Calculated properties

crystal & space group & system & method & remark & substitution energy [eV] \\
\hline
Ti8CN3 & P-4m2 & S substituting for N (site 1 of 2), 1 in 6 & LDA & doubtful: it includes the strain energy of another functional's geometry & 2.57 \\
tetragonal Sn$_{2}$AlPt$_{9}$ & P4/mmm & nickel incorporated on the platinum sublattice (NiPt) (site 3 of 4), 1-in-36 replacement & r2SCAN & - & 0.29 \\
tetragonal Fe$_{4}$ScP$_{2}$ & P4$_{2}$/mnm & platinum incorporated on the iron sublattice (PtFe), 1-in-16 replacement & HSE06 & doubtful: it includes the strain energy of another functional's geometry & -0.64 \\
W2C & P-31m & Au substituting for W, 1 in 18 & HSE06 & - & 2.69 \\
orthorhombic CuScCaS$_{3}$ & Cmcm & yttrium incorporated on the scandium sublattice (YSc), 1-in-6 replacement & PET-MAD-S 1.6 (machine-learned potential) & - & -0.51 \\
Ru2Si & Pnma & Co substituting for Ru (site 2 of 2), 1 in 16 & PBEsol & - & -0.01 \\
monoclinic HfS$_{3}$ & P2$_{1}$/m & molybdenum incorporated on the hafnium sublattice (MoHf), 1-in-8 replacement & SCAN & doubtful: it includes the strain energy of another functional's geometry & 3.88 \\
beta-MoB$_{2}$ & R-3m & nitrogen incorporated on the boron sublattice (NB) (site 2 of 2), 1-in-16 replacement & OFR2 & doubtful: it includes the strain energy of another functional's geometry & 3.78 \\
monoclinic Au$_{2}$Pt$_{7}$Sr$_{3}$ & C2/m & silver incorporated on the gold sublattice (AgAu), 1-in-6 replacement & r²SCAN+SOC & doubtful: it includes the strain energy of another functional's geometry & 0.25 \\
Hf3Zr2S9Se & P3m1 & P substituting for S (site 7 of 9), 1 in 27 & r²SCAN+D3(BJ) & - & 3.08 \\
trigonal La$_{3}$GeS$_{2}$ & P-3m1 & silicon incorporated on the germanium sublattice (SiGe), 1-in-4 replacement & PBEsol & - & 0.41 \\
tetragonal In$_{2}$CdSe$_{4}$ & I4$_{1}$/amd & zinc incorporated on the indium sublattice (ZnIn), 1-in-8 replacement & r2SCAN & - & 1.43 \\
trigonal Al$_{3}$Pt$_{2}$ & P-3m1 & molybdenum incorporated on the platinum sublattice (MoPt), 1-in-18 replacement & r²SCAN+rVV10 & doubtful & 4.05 \\
trigonal VMo$_{3}$S$_{3}$Se$_{5}$ & P3m1 & tellurium incorporated on the selenium sublattice (Te$_\text{Se}$) (site 4 of 5), 1-in-15 replacement & LDA & doubtful: it includes the strain energy of another functional's geometry & 0.89 \\
orthorhombic CuSrO$_{2}$ & - & aluminum incorporated on the copper sublattice (AlCu), 1-in-8 replacement & r2SCAN & - & -3.88 \\
monoclinic ordered Hg$_{0.6}$Zn$_{0.4}$Te & C2 & cadmium incorporated on the mercury sublattice (CdHg) (site 2 of 2), 1-in-9 replacement & PBEsol & - & -0.46 \\
rhombohedral ScYSe$_{2}$ & R-3m & tellurium incorporated on the selenium sublattice (TeSe), 1-in-14 replacement & PET-OMat-S (machine-learned potential) & - & 1.00 \\
TiMo3Se4Te4 & P3m1 & Bi substituting for Se (site 2 of 4), 1 in 12 & mBEEF & doubtful: it includes the strain energy of another functional's geometry & 1.73 \\
triclinic ordered In$_{0.25}$Al$_{0.75}$P$_{0.5}$As$_{0.5}$ & P1 & silicon incorporated on the phosphorus sublattice (SiP) (next to 3 Al and 1 In), 1-in-12 replacement & SCAN & doubtful: it includes the strain energy of another functional's geometry & 2.35 \\
tetragonal AlPt$_{3}$ & I4/mcm & gallium incorporated on the aluminum sublattice (GaAl), 1-in-8 replacement & r2SCAN & - & 1.01 \\
triclinic SrGe$_{2}$O$_{5}$ & P-1 & aluminum incorporated on the germanium sublattice (AlGe) (site 1 of 3), 1-in-8 replacement & MACE-MPA-0 (machine-learned potential) & - & -2.46 \\
ScLuS$_{2}$Br$_{2}$ & - & tellurium incorporated on the bromine sublattice (TeBr) (next to 2 Lu) in a sheet, 1-in-12 replacement & r2SCAN & - & 2.84 \\
tetragonal Rh$_{4}$YSi$_{2}$ & P4$_{2}$/mnm & gallium incorporated on the silicon sublattice (GaSi), 1-in-8 replacement & optPBE-vdW & doubtful: it includes the strain energy of another functional's geometry & 0.82 \\
SC16 GaAs & Pa-3 & Cd substituting for Ga, 1 in 16 & PET-OMat-S (machine-learned potential) & - & 0.50 \\